DFT results

r²SCAN on HSE06 geometries run on m-HfO2, complex formed by a lutetium substitutional on hafnium and a niobium substitutional on hafnium, charge -1, spin 1/2, about C1 symmetry, nucleus: Hf with 7 O at 2.04 to 2.24 Å, 3.41 Å from the atom with the most spin (remark: hardly checked against measurements for such a metal; the isotropic part lacks core polarization) finished: isotropic ¹⁷⁷Hf hyperfine coupling a = 18.3 MHz, axial ¹⁷⁷Hf hyperfine coupling b (A∥ = a + 2b) = 0.29 MHz